formula  space group  case  functional  near-Fermi-level density of states (DOS, window half-width ≈ 0.4 eV) [states/eV per atom]
SrCaAuZn3  #8  -  DFT-r2SCAN  0.549
NbW3Se5Te3  #1  substitutional sulfur on the selenium site (site 5 of 5), 1/10 substitution  rVV10  0.455
Ba2ScPd4Sn3  P-4m2  neutral Sc-on-Sn antisite (5-fold site), 30-atom cell  DFT-r2SCAN  0.603
Pt2Zn3Sn2  #194  substitutional arsenic on the tin site, 1/12 substitution  HSEsol  0.224
La2Ir3AgSb4  #21  -  DFT-r2SCAN  0.445
Ta2CoAl3  #194  neutral oxygen interstitial, periodic cell with 36 atoms  DFT-r2SCAN  0.605
Nb3Mo3AgAl  R3  -  DFT-r2SCAN  1.025
ZrRuCoAl  #44  -  DFT (LDA)  0.323
ordered Sn0.4Ge0.2Si0.4  #2  substitutional arsenic on the germanium site, 1/6 substitution  DFT-PBEsol  0.168
Pd4BiP  #8  -  r2SCAN+SOC  0.367
BaPtSn3  #107  substitutional gallium on the tin site (8-fold site), 1/15 substitution  DFT-PBEsol  0.347
Ag3Cu2  #166  neutral copper vacancy defect, periodic cell with 35 atoms  DFT-r2SCAN  0.274